Crystal & Symmetry & System & Functional & Remark & Result \\
\hline
gas-phase reaction La(OtBu)3 + NH3 → La(NH2)(OtBu)2 + tBuOH & - & - & transition-state theory on ωB97M-V//PBE0-D3(BJ) & not checked against measurements; the saddle lies below the separated products; the reactants first form a complex; the barrier from the reactants' complex may be much higher & log10 of the rate per molecule in s⁻¹ under 100 Pa of the co-reactant (200 °C) -0.7; log10 of the rate per molecule in s⁻¹ under 100 Pa of the co-reactant (300 °C) 1.1; log10 of the rate per molecule in s⁻¹ under 100 Pa of the co-reactant (400 °C) 2.4 \\
amorphous indium gallium zinc oxide with an atomic ratio of In:Ga:Zn = 1:1:4 & - & O atom (bonded to 3 In; 3.96 Å from the defect) at interstitial H (charge -1; as H on metal; nearest metals Zn at 1.7 Å, In at 2.0 Å, Zn at 2.8 Å, In at 3.3 Å and Zn at 3.4 Å) & HSE06 on r2SCAN geometries & such values missed their lab check; a learned potential made the glass; usually not the lowest form at this charge & quadrupole coupling C_Q of ¹⁷O 4.06 MHz \\
reaction NH$_3$(a) + Br(a) → NH$_2$(a) + HBr(a) on Sc/Si-terminated (010) ScSi (axis setting c < a < b) & - & - & harmonic transition-state theory on RPBE//rev-vdW-DF2 & a lower minimum lies just before the saddle & log10 of the forward rate constant in s⁻¹ (200 °C, per site at unit coverages) -13.9; log10 of the forward rate constant in s⁻¹ (300 °C, per site at unit coverages) -9.3; log10 of the forward rate constant in s⁻¹ (400 °C, per site at unit coverages) -6.1 \\
GaN & - & S–Be complex (S$_{\mathrm{N}}$–Be$_{\mathrm{Ga}}$), charge 0, Cs symmetry, local vibrational mode: the 4th highest of 5, mostly of atoms other than the defect's Be, in a phonon gap & r²SCAN & - & share of the mode's kinetic energy (on an S 2.14 Å from the defect's Be) 0.73; share of the mode's kinetic energy (on a nearby Ga, the higher in share of 2 such) 0.10; share of the mode's kinetic energy (on a nearby Ga, the lower in share of 2 such) 0.10 \\
Si(100)-(2×1), with one H on each dimer atom & - & one impact of a neutral 5 eV H atom, incident along the normal, aimed at a point 0.1 Å from the highest Si atom, on a line that passes 0.58 Å from H 1.4 Å above the top and 0.10 Å from Si at the top, slab at 0 K, depths below the host's highest atom, negative above it & r2SCAN molecular dynamics & the total energy wasn't well conserved; one trajectory, not a mean & kinetic energy of the slab (at 85 fs) 2.03 eV; kinetic energy of the slab (at 205.3 fs) 0.68 eV \\
amorphous indium gallium zinc oxide with an atomic ratio of In:Ga:Zn = 2:1:3 & - & O atom (bonded to 1 In and 3 Zn; 3.30 Å from the defect) at interstitial H (charge -1; as a hydroxyl; nearest metals Zn at 2.5 Å, Zn at 2.6 Å, Zn at 2.6 Å, Ga at 2.7 Å and In at 2.7 Å) & r²SCAN & not checked against measurements; a learned potential made the glass; it may ionize in a larger cell; metals trap two of the electrons, and in HSE06 such forms are almost never as stable as charge +1; without the cell's charged background, about 0.2 eV higher per unit of positive charge; with the core hole its sign may differ & initial-state O 1s binding-energy shift (relative to its element's mean in the defect-free film) -0.03 eV; initial-state O 1s binding-energy shift (relative to the same atom without the defect) -0.09 eV \\
non-crystalline HfO$_2$ carrying 6.7 OH per nm² of surface & - & C atom (in a molecule with no bond to the surface; bonded to H, C and S; one of 2 alike) of intact adsorbed thiophene, 0.84 nm⁻² coverage & HSE06 ΔSCF on r2SCAN+rVV10 geometries & its lab check passed, but had no case like this; one small patch, and a learned potential made the glass & core-level C 1s binding energy (from the vacuum level of the adsorbate-free surface, calibrated to one measured line) 289.71 eV \\
monoclinic ZrO$_2$ & - & N–Mg complex (N$_{\mathrm{O}}$–Mg$_{\mathrm{Zr}}$), charge +2, spin 1/2, on the O site with 3 Zr at a mean 2.09 Å, about C1 symmetry, nucleus: Zr with 7 O at 2.09 to 2.28 Å, 3.31 Å from the atom with the most spin & r2SCAN on HSE06 geometries & - & quadrupole coupling eQVzz/h of ⁹¹Zr -44.0 MHz; net spin on the atom (in its Voronoi cell) 0.011 electrons \\
3C-SiC & F-43m & Mg on Si's site, net spin 1 μB at charge -1 and 0 μB at charge -2 & HISS & such barriers missed their lab check, and real ones can be far lower & classical capture barrier from the configuration-coordinate curves (electron capture at charge -1) 0.20 eV; Marcus capture barrier (electron capture at charge -1) 0.24 eV; Marcus capture barrier (hole capture at charge -2) 0.54 eV \\
single Br atom on free-standing graphene with a divacancy whose 4 edge carbons are substituted by N & - & transition-state structure for through-plane transport & RPBE-D3(0) on r2SCAN+rVV10 geometries & the spin state depends on the k-mesh & net spin moment 0.92 μB \\
a-InGaZnO$_4$ obtained at a quenching rate of 270 K ps⁻¹ & - & Ga atom (neighbours O at 1.84 and 1.84 Å; H at 1.66 Å; nearest metal Zn at 2.71 Å; 1.34 Å from the defect) with the most spin in its sphere at an O vacancy holding one H (charge 0; as H on metal; the missing O was bonded to 1 In, 1 Ga and 1 Zn; nearest metals Ga at 1.3 Å, Zn at 2.2 Å, In at 2.3 Å, In at 3.1 Å and Ga at 3.5 Å) & r²SCAN & not checked against measurements; a learned potential made the glass; it may ionize in a larger cell; this method's Ga and In couplings were 30 to 70% too small in two measured radicals; the isotropic part lacks core polarization; this form is never the stable one in HSE06 & isotropic ⁶⁹Ga hyperfine coupling 1548 MHz; principal ⁶⁹Ga hyperfine value (smallest in size) 1474 MHz; principal ⁶⁹Ga hyperfine value (middle in size) 1483 MHz; principal ⁶⁹Ga hyperfine value (largest in size) 1688 MHz \\
α-cristobalite SiO$_2$(101) with a single-silanol surface concentration of 4.9 × 10¹⁴ cm⁻² & - & reaction O-Zr(NEtMe)3* + N2H4 → O-Zr(NEtMe)2(NHNH2)* + HNEtMe (co-reactant's ligand exchange; following O-H* + Zr(NEtMe)4 → O-Zr(NEtMe)3* + HNEtMe; the grafted Zr is bonded to one O and one OH of the surface), A$_{cell}$ = 1.63 nm² & RPBE//r2SCAN+rVV10 & not checked against measurements & adsorption energy before reaction (negative if bound) -0.30 eV; reaction energy (from the separated reactants to the separated products, at the best site found) -0.61 eV \\